r²SCAN+rVV10 gives amorphous Ge6Se57Te37 (remark: a learned potential made the glass) a c_v (harmonic, 500 K) of 0.255 J/g·K and a c_v (harmonic, 600 K) of 0.256 J/g·K.
r²SCAN+rVV10 gives non-crystalline HfYON (29.7 at.% Hf, 8.4 at.% Y, 41.5 at.% O and 20.4 at.% N) (remark: a learned potential made the glass) a c_v (harmonic, 100 K) of 0.120 J/g·K, a c_v (harmonic, 150 K) of 0.175 J/g·K, a c_v (harmonic, 200 K) of 0.218 J/g·K, a c_v (harmonic, 250 K) of 0.250 J/g·K, a c_v (harmonic, 300 K) of 0.273 J/g·K and a c_v (harmonic, 400 K) of 0.303 J/g·K.